At the r2SCAN level, TaVTc2 (Fm-3m) shows a ratio of the second-largest to the largest principal plasma energy of 1, an α_sol (flat surface) of 37 %, a luminous transmittance in daylight (10 nm film) of 14 %, a −Re(ε)/Im(ε) at a wavelength of 633 nm of 0.00, an optical reflectance for 633 nm light of 59 % and a variation of reflectance R with polarisation at 633 nm of 0 points.
At the r2SCAN level, the (01-18) surface of LuTi2B4C (R-3m) shows a surface energy per unit area of 2.49 J m-2.
According to evGW0 from r2SCAN, BaCa2Te3 (P-3m1) has an evGW0 direct band gap of 3.97 eV.
At the PBEsol level, LiRu7Rh4 (P-6m2) shows a formation energy from the elements of -0.01 eV/atom.
At the r2SCAN+rVV10, for the best-conducting or the mean polarisation level, CaLaY2Te4 (P4/mmm) (remark: above a zero of ε1 at 1.88 eV that is too damped to count) shows an energy of the lowest-lying plasmon mode for the most conducting or the mean polarization of 15.25 eV.
At the a learned potential, on a structure that the potential relaxed and DFT didn't level, PtZnAs (F-43m) shows a V_MLIP (MLIP-relaxed geometry, not DFT-relaxed) of 17.33 Å³ per atom, a MLIP formation energy (MLIP-relaxed structure, no DFT relaxation) of -0.342 eV/atom and a ML-potential decomposition energy (negative if stable, structure relaxed by the potential and not by DFT) of 210 meV atom⁻¹.
At the r2SCAN level, Ta2O5 (C2/m) (temperature: 300) shows a c-axis lattice thermal conductivity at 300 K from the Boltzmann transport equation with r2SCAN of 17.56 W/m·K. As measured, Ta2O5 (phase not stated) has a thermal conductivity of 0.2 W/(m K) (thin film coating, photothermal displacement).
According to r2SCAN, AlTiSbO6 (P42nm) has a formation energy from the elements of -2.64 eV/atom.